Simulation summary

HSE06 on r²SCAN geometries gives a Zn atom (with a share of the trapped electrons; neighbours O at 2.01, 2.07 and 2.07 Å; nearest metal Ga at 2.40 Å; 1.41 Å from the defect) at an O vacancy holding one H (charge -1; as H on metal; the missing O was bonded to 2 In and 1 Zn; nearest metals Zn at 1.4 Å, Ga at 1.5 Å, In at 2.4 Å, Zn at 2.9 Å and Zn at 3.5 Å) in amorphous InGaZnO4 (cooled at 3 K/ps) (remark: such values missed their lab check; a learned potential made the glass; metals trap two of the electrons, and in HSE06 such forms are almost never as stable as charge +1) a C_Q(⁶⁷Zn) of -26.3 MHz and an EFG tensor asymmetry of 0.48.
HSE06 on r²SCAN geometries gives an O atom (bonded to 2 In and 2 Zn; 2.93 Å from the defect) at interstitial H (charge -1; as H on metal; nearest metals Zn at 1.7 Å, Zn at 1.8 Å, In at 2.8 Å, Zn at 2.9 Å and Zn at 3.1 Å) in amorphous In-Zn-O with In:Zn = 1:1 (remark: such values missed their lab check; a learned potential made the glass; usually not the lowest form at this charge) a ¹⁷O quadrupolar coupling constant C_Q of -2.19 MHz.
r²SCAN+rVV10 predicts that a C atom (in C4H10O2Si; bonded to 2 H, O and C; one of 2 alike) of the adsorbed product of the step O-H* + O-Si(OEt)3* → (O)2Si(OEt)2* + EtOH (earlier: Si(OEt)4 binds at O-H and loses OEt as EtOH) on amorphous SiO2 surface at a coverage of 4.1 OH per nm² (coverage 0.69 per nm²) (remark: one small patch, and a learned potential made the glass; the surface is metastable, as it has a lower form; the product may have lower forms) has a C–H bond length of 1.09 Å, a C–O bond length of 1.45 Å, a bonded C–C distance of 1.51 Å and a perpendicular height above the outermost heavy atom of the adsorbate-free substrate of 1.8 Å.
r²SCAN-D4//PBE0-D3(BJ) gives the gas-phase reaction ZrCl3(NHMe) → ZrHCl3 + HN=CH2 (remark: not checked against measurements) a 298 K reaction enthalpy of 248.9 kJ/mol.
DFT (PBEsol) predicts that the copper(221) surface (Fm-3m, No. 225) (unreconstructed, vicinal to (111)) (remark: not checked against measurements) has a workfunction of 4.6 eV. Measurements on Cu (Fm-3m) find a work function of 4.65 eV (clean metal electrode).
ωB97M-V//r²SCAN+rVV10 predicts that the reaction SiH3Cl(g) → SiH3* + Cl* (dissociative adsorption) at the two atoms of one dimer (bare Ge and bare Ge) on H-terminated Si(001)-(2×1) except at the reaction site (2.36 nm² cell) (remark: not checked against measurements) has an E_ads of the unreacted molecule (negative = bound) of -0.53 eV and a product energy referenced to the separated reactants of -1.80 eV.
ωB97M-V//ωB97X-D3(BJ) predicts that gaseous ScI⁻ (anion of: scandium monoiodide) has a ground-state multiplicity of 2.
r²SCAN on r²SCAN+rVV10 geometries predicts that an Al atom (in CH3Al; bonded to C, and to 3 O of the surface) of reacted AlHMe2 (split into CH3Al (on O), H (on Al) and CH3 (on Al)) on bare α-Al2O3(0001) (coverage 0.73 per nm²) (remark: other products may be lower) has a Bader charge on Al in the ground state of 2.39 e, a Bader atomic charge q(Al) in the core-hole final state, hole charge counted of 2.65 e and a screening electrons gained by the adsorbate with the core hole (Bader count, which overstates charge transfer) of 0.35.